DFT results

With r2SCAN+rVV10, we obtain for Er-doped tetragonal (P42/nmc) Hf0.5Zr0.5O2 with Er on 6.25% of cation sites and compensating vacancies on 1.56% of O sites (clamped to the polar phase's (111) plane at +2% biaxial strain, in its own lowest orientation, one quasi-random Hf15Zr15Er2O63 cell) (remark: the tetragonal cell is distorted, and is tetragonal only on average) a σ_in-plane, mean (+ tensile, − compressive) of 3.4 GPa.